Computed values

With WC, we obtain for orthorhombic MoReS$_2$Te$_2$ (space group No. 44) (-1.2% (001) biaxial strain) a density of states within about 0.4 eV of the Fermi energy of 0.400 states/eV per atom.
Calculations on orthorhombic BiInS$_2$Te (space group No. 44) with DFT-HSE06 yield a computed minimum direct band gap of 1.979 eV.
Calculations on tetragonal LaMnGa$_2$ (space group No. 123) with DFT-PBEsol yield a density of states within about 0.2 eV of the Fermi energy of 0.825 states/eV per atom, an average electron speed at the Fermi level of 3.018 10⁵ m/s, a spin polarisation of the electronic states near the Fermi level of -35.79 % and a largest atomic spin magnetic moment of 3.149 Bohr magnetons.
With MACE-MPA-0 (machine-learned potential), we obtain for rhombohedral PdNi (space group No. 166) (-1% (0001) biaxial strain) a volume per atom of 13.2 Å³/atom.
Calculations on spinel cadmium indium oxide (space group No. 227) (uniaxial [110] strain of +0.5%) with DFT-PBE yield a strain-induced change in total energy of 0.125 meV atom⁻¹ and an axial stress under uniaxial loading (tensile positive) of 0.623 GPa.
With DFT (LDA), we obtain for HfMo2ReS8 (space group P3m1) (cell parameters taken from TiMo2ReS8) a density of states within about 0.4 eV of the Fermi energy of 0.297 states/eV per atom, a spin polarisation of the electronic states near the Fermi level of 11.17 % and a largest atomic spin magnetic moment of 0.387 Bohr magnetons.
Calculations on hexagonal HgZnTe$_2$ (space group No. 186) with MACE-MPA-0+D3(BJ) (machine-learned potential) yield a volume per atom of 31.8 Å³/atom.
Calculations on tetragonal InSc$_2$GaN$_4$ (space group No. 119) with MACE-MPA-0 (machine-learned potential) yield a heat of formation of -0.86 eV atom⁻¹.